DFT results

We ran HSEsol on YScO3 in #161 and found that its calculated lowest direct bandgap is 6.221 eV.

When ZnSiN2 in #160 is calculated with PBE+D3(BJ), the elastic modulus C13 is 91.71 GPa, the elastic modulus C33 is 369.6 GPa and the elastic modulus C44 is 75.03 GPa.